1. W4Re3 [I4mm]: vdW-DF-cx (remark: doubtful: it includes the strain energy of another functional's geometry) enthalpy of formation 0.1 eV/atom
2. Mo$_2$Te$_8$WZr [Pm]: r2SCAN+SOC (remark: doubtful: it includes the strain energy of another functional's geometry) enthalpy of formation -0.3 eV/atom
3. SSe$_2$Sn$_2$Te [P2/m], free-standing 2D crystal, layer count 1: r2SCAN+D3(BJ) (remark: doubtful: it includes the strain energy of another functional's geometry) enthalpy of formation -0.3 eV/atom
4. wolframite-type scandium orthotantalate: r2SCAN+D3(BJ) enthalpy of formation -3.5 eV/atom
5. PdS$_6$Ta$_2$ [C2/m]: PBE+D3(BJ) enthalpy of formation -1.0 eV/atom
6. Ba$_2$N (dibarium nitride) [R-3m]: PET-OMat-S (machine-learned potential) enthalpy of formation -0.4 eV/atom
7. trigonal Pb₃SSeTe [P3m1]: DFT (LDA) enthalpy of formation -0.5 eV/atom
8. Cd$_4$MgS$_3$Se$_3$Zn [Pm]: revTPSS (remark: doubtful: it includes the strain energy of another functional's geometry) enthalpy of formation -0.7 eV/atom